## NbV2SiC4 (P3m1, #156)
rSCAN results
computed band gap: 0.00 eV

## In2Al4AsPSb4 (Cm)
r²SCAN results
computed band gap: 0.17 eV

## Ca2CdSO6 (R-3)
HSE06 results
computed band gap: 3.78 eV

## CaPd2As2P2 (Immm, #71)
rev-vdW-DF2 results
computed band gap: 0.00 eV

## BiSb3S4TeSe (Cm)
rVV10 results
computed band gap: 0.46 eV

## Cu3VS3Se (R3m), -0.75% uniaxial strain along [11-20]
WC results
computed band gap: 0.95 eV

## Ga3Al2P2Sb3 (R3m)
HSE06 results
computed band gap: 0.77 eV

## Pb4CdSTe4 (R-3m, #166), under biaxial strain of +1.6% in the (0001) plane, other dimensions fixed
HSE06 results
computed band gap: 1.02 eV

## Ca3IrAl3Si2 (P-62m)
r²SCAN results
computed band gap: 0.00 eV

## Y3NbN4 (Cmmm, #65)
HSE06 results
computed band gap: 0.00 eV

## MgCN2 (R-3m, #166)
evGW0@r²SCAN results
computed band gap: 6.73 eV

## CuHgTlTe3 (Cm, #8), in the unit cell of CuHgInTe3
B3PW91 results
remark: doubtful: the k-mesh, or the interpolation on it, may be too coarse
computed band gap: 0.20 eV

## K2H2S (C2/c, #15)
mTASK results
computed band gap: 7.37 eV

## BaSrCdB2O6 (Cm, #8)
HISS results
computed band gap: 5.98 eV

## Nb2Pd (Fmmm, #69), +0.5% biaxial strain parallel to (100)
HSE06 results
computed band gap: 0.00 eV

## Ta2As3P (P1)
r²SCAN results
computed band gap: 0.00 eV

## Ba2HfZrO6 (Fm-3m), at 20 GPa
DD-r²SCANH results
computed band gap: 5.90 eV

## ZrGa (P4/mmm)
LDA results
computed band gap: 0.00 eV

## CaMg3La2 (P4/mmm, #123), in the unit cell of SrMg3La2
sX-LDA results
computed band gap: 0.00 eV

## Ag3Au5 (Amm2, #38)
HSE06 results
computed band gap: 0.00 eV

## Tl2SnPbBr6 (R3, #146)
HSE06 results
computed band gap: 2.73 eV

## Ag2S3Mo3O16 (C2, #5)
HSE06 results
computed band gap: 3.29 eV

## Na2InGaTe4 (I-4), at 8 GPa
HSEsol results
computed band gap: 0.88 eV

## HgPbS (P3m1, #156), in the unit cell of HgSnS
PBEsol results
computed band gap: 0.00 eV